GGA-PBEsol gives BiFeO3 in R3m (at 12 GPa) a net magnetic moment of 0.53 μB per atom. As measured, BiFeO3 (perovskite) has a saturation moment per atom of 0.01 μB (in a saturating field, 5 K, weak ferromagnetism of canted antiferromagnet, epitaxial film, SQUID magnetometry).
optB88-vdW predicts that orthorhombic PdPtFe$_2$ in Pmmm has a computed band gap of 0.00 eV.